First-principles data

* SrCa2O3 (P-3m1), Cl on O's site, site 1b at 0 0 0.5, in the growth that favours it most: r2SCAN with HSE06 band edges formation energy (E_F = E_g/2) 0.28 eV
* Cd4SeS3 (R3m), N on S's site, site 3a at 0 0 0.06, in the growth that favours it most: r2SCAN+rVV10 with HSE06 band edges (remark: further charges may be stable) formation energy (E_F = E_g/2) 2.88 eV
* ZnBaAsF (P4/nmm, #129), O_As, growth conditions most conducive to defect formation: r2SCAN with HSE06 band edges formation energy (E_F = E_g/2) 1.53 eV
* Zn3TeS2 (Cc, #9), Te_Zn, Wyckoff site 4a, (x, y, z) = (0.04, 0.4, 0.03), atomic chemical potentials minimizing the defect formation energy: r2SCAN with HSE06 band edges formation energy (E_F = E_g/2) 2.55 eV
* aluminum tantalate (Pbcn, #60), Ti_Ta, growth conditions most conducive to defect formation: r2SCAN with HSE06 band edges (remark: further charges may be stable) formation energy (E_F = E_g/2) 0.39 eV
* bismuth orthoborate (P2_1/c, #14), Sn_Bi, growth conditions most conducive to defect formation: r2SCAN with HSE06 band edges formation energy (E_F = E_g/2) 1.56 eV
* Cd3ZnTe4 (P-43m), Cd vacancy, in the growth that favours it most: r2SCAN+rVV10 with HSE06 band edges formation energy (E_F = E_g/2) 0.93 eV
* ordered Ge0.5Si0.5O2 (P3_121, #152), F_O, Wyckoff 6c, x = 0.13, y = 0.72, z = 0.79, in the chemical potential limit that most favors the defect: r2SCAN with HSE06 band edges formation energy (E_F = E_g/2) 0.96 eV
* Sr3TeS2 (Immm, #71), Te_S, growth conditions most conducive to defect formation: r2SCAN+rVV10 with HSE06 band edges formation energy (E_F = E_g/2) 0.16 eV
* BaAsF7 (P-1, #2), H_i, growth conditions most conducive to defect formation: r2SCAN with HSE06 band edges formation energy (E_F = E_g/2) 0.02 eV
* SrCaSi (Pnma), La on Sr's site, in the growth that favours it most: r2SCAN with HSE06 band edges formation energy (E_F = E_g/2) 0.02 eV
* Ba3As2P4O16 (C2/c, #15), C_O, 8f site at (0.16, 0.43, 0.34), most favorable growth conditions for the defect: r2SCAN with HSE06 band edges formation energy (E_F = E_g/2) 4.43 eV
* lead titanium oxide PbTi3O7 (P2_1/m, #11), Tl_Pb, growth conditions most conducive to defect formation: r2SCAN with HSE06 band edges formation energy (E_F = E_g/2) 0.45 eV
* ordered Hg0.5Cd0.5S (Pna2_1, #33), Cd_i, growth conditions most conducive to defect formation: r2SCAN+rVV10 with HSE06 band edges (remark: further charges may be stable) formation energy (E_F = E_g/2) 0.88 eV
* indium aluminum nitride In2AlN3 (Cmc2_1, #36), Al_In, chemical potentials set by the host's decomposition products: r2SCAN with HSE06 band edges formation energy (E_F = E_g/2) 0.38 eV
* Rb4Th2P6Se18 (P-1, #2), v_P, Wyckoff position 2i (0.22, 0.09, 0.85), at the chemical potential limit that most favours the defect: r2SCAN+rVV10 with HSE06 band edges (remark: further charges may be stable) formation energy (E_F = E_g/2) 1.14 eV
* cristobalite-type boron arsenate (I-4, #82), v_O, growth conditions most conducive to defect formation: r2SCAN with HSE06 band edges (remark: further charges may be stable) formation energy (E_F = E_g/2) 1.25 eV
* ZnBeTe2 (Pmn21), interstitial H, in the growth that favours it most: r2SCAN+rVV10 with HSE06 band edges formation energy (E_F = E_g/2) 1.80 eV
* holmium copper sulfide HoCuS2 (Pnma, #62), v_S, Wyckoff 4c, x = 0.3, y = 0.25, z = 0.26, in the chemical potential limit that most favors the defect: r2SCAN with HSE06 band edges (remark: further charges may be stable) formation energy (E_F = E_g/2) 3.29 eV
* zinc indium selenide Zn3In2Se6 (R3, #146), v_Se, Wyckoff site 3a, (x, y, z) = (0, 0, 0.3), atomic chemical potentials minimizing the defect formation energy: r2SCAN+rVV10 with HSE06 band edges (remark: further charges may be stable) formation energy (E_F = E_g/2) 2.21 eV
* thortveitite-type scandium disilicate, F_O, 8j site at (0.24, 0.16, 0.21), most favorable growth conditions for the defect: r2SCAN with HSE06 band edges formation energy (E_F = E_g/2) -0.03 eV
* ordered Sr0.8Ca0.2O (I4/m, #87), v_Ca, growth conditions most conducive to defect formation: r2SCAN with HSE06 band edges formation energy (E_F = E_g/2) 0.05 eV
* ZnAl2S4 (Fd-3m), interstitial H, in the growth that favours it most: r2SCAN with HSE06 band edges formation energy (E_F = E_g/2) 1.90 eV
* tetragonal perovskite strontium stannate, Cl_O, Wyckoff site 4a, (x, y, z) = (0, 0, 0.25), atomic chemical potentials minimizing the defect formation energy: r2SCAN with HSE06 band edges formation energy (E_F = E_g/2) 1.51 eV